DFT-r2SCAN gives a neutral Ir interstitial (Irᵢ) in Y-Ir-Zn compound Y₈IrZn₂ (P1̄, triclinic) (33-atom supercell) a density of states within about 0.4 eV of the Fermi level of 0.792 states/eV per atom.